DFT results

MgRh2Si [Fm-3m, #225], (110) face, 10.5 Å thick film; LDA (VWN) (remark: doubtful); density of states within about 0.2 eV of the Fermi energy 0.370 states/eV per atom
Mg3N2 [Ia-3], Br substituting for N (site 2 of 2), 1 in 16; LDA (remark: doubtful); total spin moment m_s of the cell 0.442 μ_B; max. atomic spin moment m_s 0.043 μ_B
MgLa3Zn4 [R-3m, #166], (10-10) face, 5.8 Å thick film; PBEsol; density of states within about 0.2 eV of the Fermi energy 0.932 states/eV per atom
AgRhSnS4 [Imma, #74], neutral S antisite on the Rh site (S_Rh), 28-site supercell, all Δμ = 0 relative to the elemental phases; PBEsol; E_f 3.5 eV
Ca2Cu3ZnGe4 [P-4m2], neutral Ca vacancy, 30-atom cell, from the pure elements; r2SCAN; E_f 3.6 eV
InAlSe3, As incorporated on the Se sublattice (As_Se) (next to 3 Al) in a sheet, x_As = 4.76%; HSE06 (remark: doubtful: a missing or small moment may come from starting with too little spin, or none); calculated width of the largest electronic gap close to E_F 2.327 eV; total spin moment m_s of the cell 0.000 μ_B; max. atomic spin moment m_s 0.000 μ_B
PbCd2SeTe2 [Cm, #8]; r2SCAN; calculated E_g (direct) 1.850 eV
SnGe3Se4S4 [P1, #1]; HSE06+D3(BJ) (remark: doubtful: it includes the strain energy of another functional's geometry); formation energy referenced to the Pc phases of GeSeS and SnSeS 1.489 meV per atom
PdCu8, (100)-oriented film, approximately 12 Å thick, {110} in cubic notation, with silver replacing the outermost copper; PBEsol; work function Φ 4.3 eV
Ca2MgNi2 [Immm, #71], (100) face, 6.2 Å thick film; r2SCAN+rVV10; work function Φ 3.4 eV
KBiTe2 [R-3m], (10-10) surface, 7.8 Å film; HISS; valence band maximum below the vacuum level 4.4 eV
famatinite-type Cu3AsSe4, Ru incorporated on the Cu sublattice (Ru_Cu) (site 2 of 2), 1 out of 12; r2SCAN; energy of substitution 0.9 eV